First-principles data

DFT-PBEsol predicts that the band of the scissor of NH2 bonded to Hf and Si (3 modes per cell) at the reacting site before the step N-HfCl3* + NH3 → N-HfCl2(NH2)* + HCl (earlier: HfCl4 binds at N-H and loses Cl as HCl) on β-Si3N4(0001) with 6.0 NH2 and 6.0 NH per nm² (1.5 nm² cell) (remark: such values missed their lab check in r2SCAN+rVV10) has a harmonic wavenumber (intensity-weighted mean) of 1494 cm-1.
PBEsol on HSE06 geometries gives a native O interstitial in monoclinic ZrO$_{2}$ in P2$_{1}$/c, monoclinic (charge +1, spin 1/2, about C1 symmetry, nucleus: Zr with 8 O at 2.05 to 2.79 Å, 2.79 Å from the atom with the most spin) (remark: this charge is never the stable one; the isotropic part lacks core polarization) an axial ⁹¹Zr hyperfine coupling b (A∥ = a + 2b) of -2.79 MHz.
PBEsol on HSE06 geometries predicts that F on C's site next to interstitial O in 4H-SiC in P63mc (4H polytype, charge 0, spin 1/2, on the quasi-cubic site of C, about Cs symmetry, nucleus: F with 2 Si at 1.77 Å, part of the defect, 1.77 Å from the atom with the most spin) (remark: probably depends on the cell's size; in a test radical the isotropic part was over 25% off the all-electron value) has an isotropic ¹⁹F hyperfine coupling a of 491 MHz and an axial ¹⁹F hyperfine coupling b (A∥ = a + 2b) of 9.30 MHz.
harmonic transition-state theory on RPBE//rev-vdW-DF2 predicts that CH$_{2}$CHCHO(ads) → CHCHCHO(ads) + H(ads) on the Cu(111) surface has a log10 of the backward rate constant in s⁻¹ (300 °C, per site at unit coverages) of 6.7 and a log10 of the reaction probability per collision from the gas (300 °C) of -17.1.
DFT-HSE06 predicts that an As dopant on an Al site in α-Al$_{2}$O$_{3}$ in R$\bar{3}$c, rhombohedral (charge +1, spin 1/2, about C3 symmetry, nucleus: O with 3 Al at 1.87 to 1.99 Å and 1 As at 1.93 Å, 1.93 Å from the atom with the most spin, mean of 3 alike) (remark: this charge is never the stable one) has an isotropic ¹⁷O hyperfine coupling a of -105 MHz, an axial ¹⁷O hyperfine coupling b (A∥ = a + 2b) of -24.4 MHz, a quadrupole coupling eQVzz/h of ¹⁷O of -4.34 MHz, a field-gradient asymmetry η of 0.71, a net spin on the atom (in its Voronoi cell) of 0.138 electrons and a net s spin on the atom (in its PAW sphere) of 0.012 electrons.
r2SCAN+rVV10 predicts that the reaction O-H* + Hf(MeCp)2Me2 → O-Hf(MeCp)Me2* + MeCpH (Hf(MeCp)2Me2 = dimethylbis(methylcyclopentadienyl)hafnium) on amorphous HfO$_{2}$ surface with an OH density of 6.7 nm⁻² (1.19 nm² cell) (remark: one patch of a glass that a learned potential made) has a length of the new Hf-O bond in the product of 1.91 Å.
harmonic transition-state theory on RPBE//rev-vdW-DF2 gives the reaction C6H6* → CHCHCHCHCHCH* on Mo(110) a log10 of the forward rate constant in s⁻¹ (200 °C) of 1.7, a log10 of the forward rate constant in s⁻¹ (300 °C) of 3.7, a log10 of the forward rate constant in s⁻¹ (400 °C) of 5.0, a log10 of the backward rate constant in s⁻¹ (300 °C) of 2.1 and a log10 of the reaction probability per collision from the gas (300 °C) of -4.6.
r2SCAN ΔSCF on r2SCAN+rVV10 geometries predicts that a Si atom (in SiH3; bonded to 3 H, and to Si of the surface) of reacted Si2H6 (split into ClH3Si (with Cl from the slab, with no bond to the surface) and SiH3 (on Si)) on (2×1)-reconstructed Si(100) surface with each dimer atom capped by one Cl (coverage 0.85 per nm²) (remark: its lab check passed, but had no case like this; other products may be lower) has a core-level Si 2p3/2 binding energy (from the vacuum level of the adsorbate-free surface, calibrated to one measured line) of 105.31 eV, a core-level Si 2p3/2 binding-energy shift (relative to the substrate's own line) of 0.38 eV, an initial-state part of the Si 2p3/2 shift (relative to the substrate's own line) of -0.70 eV and a final-state (screening) part of the Si 2p3/2 shift (relative to the substrate's own line) of 1.08 eV.